First-principles data

InGaZnO₄ (P2/m, No. 10), vacant O site, Ga and Zn ordered in rows, charge +2, on the O site with 1 Ga at 1.94 Å and 3 In at 2.21 to 2.23 Å, atom: In with 5 O at 2.10 to 2.21 Å, 2.4 Å from the defect / HSE06 ΔSCF on r2SCAN geometries (remark: such values missed their lab check, which had only other elements) / In 3d BE shift referenced to the same crystallographic site in the pristine host 0.99 eV / In 3d binding energy minus its site-averaged value in the defect-free lattice 1.01 eV